RPBE//rev-vdW-DF2 run on the reaction NH3* + F* → NH2* + HF* on Al-terminated γ-TiAl(110) (remark: a lower minimum lies just before the saddle) finished: transition-state energy relative to the separately adsorbed reactants = 1.47 eV
optB88-vdW//rev-vdW-DF2 run on surface step MoI4* + SiCl3* → MoI3* + SiCl3I* on the silicon-terminated (112) face of tetragonal MoSi2 (remark: the same calculation in rev-vdW-DF2 missed its lab check; the surface itself rearranges; only an estimate, as no saddle converged) finished: transition-state energy relative to the separately adsorbed reactants = 1.09 eV
RPBE//rev-vdW-DF2 run on reaction Ti(CH3)* + H* → Ti* + CH4* on Si-terminated TiSi(210) (axes b < c < a) (remark: the saddle is only one stage's, and another may be higher; DFT didn't follow the whole path) finished: transition-state energy relative to the separately adsorbed reactants = 0.33 eV
rev-vdW-DF2 run on reaction Mo(PhMe)2* + O* → Mo(PhMe)* + cyclo[C(CH3)(O)CHCHCHCHCH]* on Mo(110) (remark: this method missed its lab check; the path may rise further; only an estimate, as no saddle converged) finished: transition-state energy relative to the separately adsorbed reactants = 1.21 eV
RPBE//rev-vdW-DF2 run on CH3C(C)C(C)CH3 + O → CH3C(C)C(C)CH2 + OH reaction with all species adsorbed on Ru(0001) finished: transition-state energy relative to the separately adsorbed reactants = 1.57 eV
rev-vdW-DF2 run on CHCCHC + O → CCHCC + OH reaction with all species adsorbed on Ir(211) (remark: this method missed its lab check) finished: transition-state energy relative to the separately adsorbed reactants = 1.71 eV
rev-vdW-DF2 run on reaction CoCp(CO)2* + O* → CoCp(CO)* + CO2* on Co(0001) (remark: this method missed its lab check; only an estimate, as no saddle converged) finished: transition-state energy relative to the separately adsorbed reactants = 0.94 eV
RPBE//rev-vdW-DF2 run on Langmuir-Hinshelwood step O* + C5H5* → OH* + cyclo[CCHCHCHCH]* on the (111) facet of Rh finished: transition-state energy relative to the separately adsorbed reactants = 1.77 eV
r2SCAN+rVV10//rev-vdW-DF2 run on the reaction Ta(CH3)* + H* → Ta* + CH4* on Si-terminated TaSi2(10-12) (remark: the same calculation in rev-vdW-DF2 missed its lab check; the saddle is only one stage's, and another may be higher; DFT didn't follow the whole path) finished: transition-state energy relative to the separately adsorbed reactants = 1.06 eV
rev-vdW-DF2 run on reaction Mo((CH3)3CNH)(NH2)* + H* → Mo(NH2)* + (CH3)3CNH2* on Mo/N-terminated β-Mo2N(001) (remark: this method missed its lab check; the program warned about an electronic state; only an estimate, as no saddle converged) finished: transition-state energy relative to the separately adsorbed reactants = 1.77 eV
optB88-vdW//rev-vdW-DF2 run on reaction Al(C2H5)* + H* → Al* + C2H6* on Al-terminated θ-CuAl2(001) (remark: the same calculation in rev-vdW-DF2 missed its lab check; a lower minimum lies just before the saddle) finished: transition-state energy relative to the separately adsorbed reactants = 1.36 eV
RPBE//rev-vdW-DF2 run on Langmuir–Hinshelwood reaction NH3* + Cl* → NH2* + HCl* on the Si termination of PtSi(011) (axis convention b < a < c) finished: transition-state energy relative to the separately adsorbed reactants = 1.30 eV
optB88-vdW//rev-vdW-DF2 run on H2_ads + Br_ads -> HBr_ads + H_ads on Al3Ti(110) (Al-terminated) (remark: the same calculation in rev-vdW-DF2 missed its lab check; DFT didn't follow the whole path) finished: transition-state energy relative to the separately adsorbed reactants = 1.41 eV
optB88-vdW//rev-vdW-DF2 run on WBr5 + Al → WBr4 + AlBr reaction with all species adsorbed on W(110) (remark: the same calculation in rev-vdW-DF2 missed its lab check; the saddle has no imaginary mode on a rigid slab; close to its periodic image, so may depend on the cell's size; a lower minimum lies just before the saddle; further bonds break past the saddle; the top lies below the separated reactants or products) finished: transition-state energy relative to the separately adsorbed reactants = -0.16 eV
optB88-vdW//rev-vdW-DF2 run on C2H5 + O → CH3CH + OH reaction with all species adsorbed on Cu(111) (remark: the same calculation in rev-vdW-DF2 missed its lab check) finished: transition-state energy relative to the separately adsorbed reactants = 1.16 eV
rev-vdW-DF2 run on reaction Sc(N(CH3)2)3* + H* → Sc(N(CH3)2)2* + HN(CH3)2* on Al/Sc-terminated Al3Sc(111) (remark: this method missed its lab check; the saddle is only one stage's, and another may be higher; DFT didn't follow the whole path) finished: transition-state energy relative to the separately adsorbed reactants = 1.01 eV
rev-vdW-DF2 run on reaction H2O* + O* → 2 OH* on Si-terminated MnP-type RhSi(011) (axes b < a < c) (remark: this method missed its lab check; the barrier may be too low, as DFT didn't follow the whole path; a lower minimum lies just before the saddle; the top lies below the separated reactants or products) finished: transition-state energy relative to the separately adsorbed reactants = -0.09 eV
RPBE//rev-vdW-DF2 run on elementary step AlH(CH3)2I* + TaI4* → Al(CH3)2I* + TaHI4* on Al-terminated Al3Ta(110) (remark: close to its periodic image, so may depend on the cell's size; only an estimate, as no saddle converged; further bonds break past the saddle) finished: transition-state energy relative to the separately adsorbed reactants = 1.79 eV
r2SCAN+rVV10//rev-vdW-DF2 run on IrF6 + AlCl3 → IrF5 + AlCl3F reaction with all species adsorbed on Al/Ir-terminated IrAl(110) (remark: the same calculation in rev-vdW-DF2 missed its lab check; the surface itself rearranges; only an estimate, as no saddle converged) finished: transition-state energy relative to the separately adsorbed reactants = 0.33 eV
optB88-vdW//rev-vdW-DF2 run on CH3CH(CH2)NCHCNC(CH2)CH2 + O → CH3CH(CH)NCHCNC(CH2)CH2 + OH reaction with all species adsorbed on Ni(111) (remark: the same calculation in rev-vdW-DF2 missed its lab check) finished: transition-state energy relative to the separately adsorbed reactants = 1.19 eV
optB88-vdW//rev-vdW-DF2 run on the reaction TiCpCl3* + SiI3* → TiCpCl2* + SiClI3* on Si-terminated C54-TiSi2(111) (remark: the same calculation in rev-vdW-DF2 missed its lab check; DFT didn't follow the whole path; further bonds break past the saddle) finished: transition-state energy relative to the separately adsorbed reactants = 0.85 eV
rev-vdW-DF2 run on CH2C(CH)O + O → CH2C(C)O + OH reaction with all species adsorbed on Pt(111) (remark: this method missed its lab check) finished: transition-state energy relative to the separately adsorbed reactants = 1.42 eV
r2SCAN+rVV10//rev-vdW-DF2 run on the reaction H2* + Cl* → HCl* + H* on Si-terminated NiSi2(111) (remark: the same calculation in rev-vdW-DF2 missed its lab check) finished: transition-state energy relative to the separately adsorbed reactants = 1.25 eV
r2SCAN+rVV10//rev-vdW-DF2 run on reaction Co(Me-amd)2* + H* → Co(Me-amd)* + HMe-amd* on Al/Co-terminated CoAl(110), HMe-amd: N,N'-dimethylacetamidine, Me-amd: N,N'-dimethylacetamidinate (remark: the same calculation in rev-vdW-DF2 missed its lab check; the saddle has no imaginary mode on a rigid slab; the energy of spin polarization is rev-vdW-DF2's; the program warned about an electronic state; may be too high, as its change with spin is borrowed; the saddle is only one stage's, and another may be higher; DFT didn't follow the whole path; the slab's lower magnetic state isn't used) finished: transition-state energy relative to the separately adsorbed reactants = 2.28 eV
r2SCAN+rVV10//rev-vdW-DF2 run on the reaction CoH(PF3)4* + H* → Co(PF3)4* + H2* on Co/Si-terminated CoSi(100) (remark: the same calculation in rev-vdW-DF2 missed its lab check; the slab's lower magnetic state isn't used) finished: transition-state energy relative to the separately adsorbed reactants = 0.44 eV
optB88-vdW//rev-vdW-DF2 run on reaction of adsorbed SiCl with adsorbed H to give adsorbed HCl and adsorbed Si on the (111) surface of NiSi terminated by both Ni and Si (remark: the same calculation in rev-vdW-DF2 missed its lab check) finished: transition-state energy relative to the separately adsorbed reactants = 1.77 eV
rev-vdW-DF2 run on conversion of adsorbed N2H4 and adsorbed fluorine into adsorbed NH2NH and adsorbed HF on N/Ti-terminated TiN(100) (remark: this method missed its lab check; freeing the products takes more than this barrier; only an estimate, as no saddle converged; a reactant or product has no intact minimum) finished: transition-state energy relative to the separately adsorbed reactants = 1.23 eV
rev-vdW-DF2 run on the reaction MoO2Cl2* + H* → MoO2Cl* + HCl* on Si-terminated Mo3Si(110) (remark: this method missed its lab check) finished: transition-state energy relative to the separately adsorbed reactants = 1.17 eV
optB88-vdW//rev-vdW-DF2 run on NH_ads + O_ads -> OH_ads + N_ads on CoSi2(111) (Si-terminated) (remark: the same calculation in rev-vdW-DF2 missed its lab check) finished: transition-state energy relative to the separately adsorbed reactants = 0.58 eV